DFT results

PET-OMat-S (machine-learned potential) gives monoclinic YSc3Al2N6 (#5) a volume of 11.2 A^3/atom.

PBEsol gives Na4Li2CdBr8 (I4/mmm) a volume of 25.7 A^3/atom.

PBE gives monoclinic Ga3AlAs2Bi2 (#8) a volume of 28.3 A^3/atom.

MACE-MPA-0 (machine-learned potential) predicts that tetragonal BaSrRuSnO6 (#82) has a volume of 13.8 A^3/atom.